Computed values

formula  symmetry  method  total magnetic moment per atom [μ_B/atom]
SrTe4Th  P21  r2SCAN+rVV10  0.00